Q: What does HSE06 at r²SCAN's lattice give for the Nb-N pair (Nb_Hf–Nᵢ) in monoclinic hafnium(IV) oxide (C1 geometry, q = +2)?
A: The average distance between the defect N atom and 2 neighboring O atoms is 1.430 Å.

Q: What does HSE06 at r²SCAN's lattice give for the N-vacancy pair (N_O–V_In) in InGaZnO₄ (indium gallium zinc oxide) [P2/m] (Ga and Zn arranged in rows, defect of C1 symmetry in the +2 charge state)?
A: The average distance between the defect N atom and 2 neighboring O atoms is 1.250 Å.